V_OH defect (one H inside an O vacancy) in amorphous InGaZnO₄, charge -1, with H bonded to Ga at 1.55 Å, and 2.58 Å from the nearest O
functional: r2SCAN
remark: a learned potential made the glass; this method's wavenumbers just missed their lab check
largest harmonic wavenumber of the hydrogen vibrations: 1973 cm-1
net atomic charge of H from Bader analysis: -0.40 e